Simulation summary

HISS gives substitutional In on an Hf site near the amorphous HfO2/amorphous InGaZn4O7 interface (located 2.6 Å from interface 1 within amorphous HfO2, 7 O nearest neighbours, E_F at VBM(a-InGaZn4O7), μ referenced to tetragonal In, hcp Hf) (remark: one site in one model; includes a wider rearrangement of the stack; a hybrid's energy for a metal is a doubtful reference; not checked against measurements) a formation energy (q = -1) of 9.84 eV.
PBEsol gives the band of the skeletal bend at CH bonded to two C and Ir (the 2nd highest in wavenumber of 3 such; 2 modes per cell) at the reacting site before the step C5H5* + H* → CpH (earlier: CpH dissociates at a bond to H) on clean Ir(111) (cell area 1.0 nm²) (remark: not checked against measurements) an infrared intensity per cell for polarization perpendicular to the surface of 0.1 km/mol.
optB88-vdW on rev-vdW-DF2 geometries gives an ordered monolayer of the thiol C6H5F9S (R-SH → RS* + H*, R = 1H,1H,2H,2H-perfluorohexyl, H* on a surface anion) on clean (001) surface of monoclinic HfO2 (remark: not checked against measurements; the surface may rebuild to a lower form; a small difference, which magnifies errors; at one density or more, includes a rearrangement of the surface) a ΔE_rxn per additional molecule for a coverage change from 1.90 to 2.53 nm⁻² (exothermic if negative) of -1.9 eV.
r²SCAN+rVV10 on rev-vdW-DF2 geometries predicts that an ordered monolayer of the amine C6H7N (R-NH2 → RNH2*, R = phenyl) on bare MgO(100) surface (remark: not checked against measurements; a small difference, which magnifies errors) has a ΔE_rxn per additional molecule for a coverage change from 3.25 to 3.79 nm⁻² (exothermic if negative) of -0.9 eV.